First-principles data

Calculations on Vac_Ag^{0} (site 1 of 4) in intermetallic AuAg9In2 [P4/mmm, no. 123] (periodic cell with 24 atoms) with revPBE+D3(BJ) yield a D(E) averaged from about 0.4 eV below to about 0.4 eV above E_F of 0.291 states/eV per atom. With GGA-PBE, we obtain for the zirconium molybdenum telluride ZrMoTe8 [P422, no. 89] a D(E) averaged from about 0.4 eV below to about 0.4 eV above E_F of 0.336 states/eV per atom. With GGA-PBE, we obtain for Li_Sb^{0} in lithium palladium antimonide LiPd2Sb [Fm-3m, no. 225] (periodic cell with 32 atoms) a D(E) averaged from about 0.4 eV below to about 0.4 eV above E_F of 0.417 states/eV per atom. With GGA-PBE, we obtain for a neutral Sn vacancy (4-fold site) in Sn2Si4C3Ge3 [P3m1] (36-atom cell) a D(E) averaged from about 0.4 eV below to about 0.4 eV above E_F of 0.238 states/eV per atom. Calculations on N substituting for C in Sn2CGe [Pmn21] (1 in 8) with GGA-PBE yield a D(E) averaged from about 0.4 eV below to about 0.4 eV above E_F of 0.140 states/eV per atom. With GGA-PBEsol, we obtain for C substituting for N (site 3 of 3) in HfTi4N5 [R-3m] (20% C) a D(E) averaged from about 0.4 eV below to about 0.4 eV above E_F of 0.362 states/eV per atom. With LDA, we obtain for Zn_Si (next to 1 Co, 3 Ni and 3 Pt) in cobalt platinum nickel silicide CoPt2NiSi2 [R3m, no. 160] (dopant: Zn, 25%) a D(E) averaged from about 0.4 eV below to about 0.4 eV above E_F of 0.733 states/eV per atom, a spin polarisation near the Fermi level of -8.29 %, a total spin magnetic moment of the cell of 0.301 Bohr magnetons and a maximum local spin moment of 0.243 Bohr magnetons. With r²SCAN, we obtain for Sn_Ti (site 2 of 2) in ordered Zr0.5Ti0.5N [Cmmm, no. 65] (dopant: Sn, 12.5%) a D(E) averaged from about 0.4 eV below to about 0.4 eV above E_F of 0.383 states/eV per atom. With GGA-PBEsol, we obtain for B_i^{0} in fcc Ti (periodic cell with 27 atoms) a D(E) averaged from about 0.4 eV below to about 0.4 eV above E_F of 1.477 states/eV per atom. Calculations on CSi3 [Cm, no. 8] with GGA-PBEsol yield a D(E) averaged from about 0.4 eV below to about 0.4 eV above E_F of 0.209 states/eV per atom. With optB88-vdW, we obtain for P substituting for Se (next to 1 Sn and 2 Ti) in TiSnSe4 [P2/m] (1 in 16) a D(E) averaged from about 0.4 eV below to about 0.4 eV above E_F of 0.333 states/eV per atom. Calculations on Al_Fe (site 1 of 3) in iron oxide Fe3O4 [F-43m, no. 216] (1 out of 12) with r²SCAN yield a D(E) averaged from about 0.4 eV below to about 0.4 eV above E_F of 0.387 states/eV per atom, a spin polarisation near the Fermi level of -86.41 %, a total spin magnetic moment of the cell of 31 Bohr magnetons and a maximum local spin moment of 3.692 Bohr magnetons. With GGA-PBE, we obtain for HfTa4C5 [Immm] a D(E) averaged from about 0.4 eV below to about 0.4 eV above E_F of 0.300 states/eV per atom. Calculations on Vac_Al^{0} (next to 8 Al and 4 Cu) in intermetallic Al2Cu [Cmcm, no. 63] (periodic cell with 36 atoms) with r²SCAN yield a D(E) averaged from about 0.4 eV below to about 0.4 eV above E_F of 0.321 states/eV per atom. Calculations on Cu_i^{0} in GaInNAs [P3m1, no. 156] (periodic cell with 36 atoms) with GGA-PBEsol yield a D(E) averaged from about 0.4 eV below to about 0.4 eV above E_F of 0.099 states/eV per atom. With LDA, we obtain for Ag_Pt in Pt (1 out of 27) a D(E) averaged from about 0.4 eV below to about 0.4 eV above E_F of 1.484 states/eV per atom. Calculations on MgCu2-type V2Zr with LDA yield a D(E) averaged from about 0.4 eV below to about 0.4 eV above E_F of 1.670 states/eV per atom. Calculations on Nb_Ti in intermetallic TiTaRu2 [P4/mmm, no. 123] (1 out of 8) with revTPSS yield a D(E) averaged from about 0.4 eV below to about 0.4 eV above E_F of 1.014 states/eV per atom. With GGA-PBEsol, we obtain for Ag6InSn [P4/mmm] a D(E) averaged from about 0.4 eV below to about 0.4 eV above E_F of 0.309 states/eV per atom. With GGA-PBEsol, we obtain for a neutral Si-on-W antisite (next to 10 Si) in W2MoGe2Si4 [Cm] (27-atom cell) a D(E) averaged from about 0.4 eV below to about 0.4 eV above E_F of 0.311 states/eV per atom. With GGA-PBEsol, we obtain for intermetallic Au4CuAgSn6 [P3m1, no. 156] a D(E) averaged from about 0.4 eV below to about 0.4 eV above E_F of 0.339 states/eV per atom and a mixing energy relative to Au2CuSn3 and Au2AgSn3 in the P-6m2 structure of 0.222 meV atom⁻¹. With GGA-PBEsol, we obtain for AlZn [Pmma] a D(E) averaged from about 0.4 eV below to about 0.4 eV above E_F of 0.360 states/eV per atom and a ΔE_mix vs. P63/mmc Al and P63/mmc Zn of 65.37 meV atom⁻¹. With GGA-PBEsol, we obtain for Mo_Ti in NbTi2CN2 [Immm, no. 71] (dopant: Mo, 10%) a D(E) averaged from about 0.4 eV below to about 0.4 eV above E_F of 0.370 states/eV per atom. Calculations on As_Ge in GeSi4C [P3m1, no. 156] (at a (0001) biaxial strain of -2% (ordered structure's axes), site fraction 1/4) with GFN1-xTB (tight binding) yield a D(E) averaged from about 0.4 eV below to about 0.4 eV above E_F of 0.227 states/eV per atom.